Computed values

crystal  space group  case  theory  remark  result
YSi2Ge2  P-3m1, #164  -  HSE06  -  DOS near EF (about ±0.2 eV) 0.408 states/eV per atom
CrAu5  P2/m, #10  -  PBEsol+DMFT  not the ground state  computed VBM–CBM gap 0.00 eV
Rb2HfCl6  P-3m1, #164  constrained to the Rb2TiCl6 lattice  LAK  -  computed minimum vertical band gap 4.700 eV
Hf2SnN MAX phase  P6_3/mmc, #194  -  PBEsol  -  computed VBM–CBM gap 0.00 eV
AgCuIn2Se4  I-4, #82  pressurized to 4 GPa  PBEsol  -  lowest optical phonon frequency at Γ (imaginary shown as negative) 26.01 cm-1
Rb2PtO2  Immm, #71  -  EV93  -  conduction-band effective mass 1.78 m₀
V5Ni  Cmmm, #65  pressurized to 4.5 GPa  rev-vdW-DF2  -  DOS near EF (about ±0.2 eV) 1.217 states/eV per atom
ordered Sn0.3Si0.7  I-4m2, #119  pressurized to 1.5 GPa  r2SCAN  -  lowest optical phonon frequency at Γ (imaginary shown as negative) 35.57 cm-1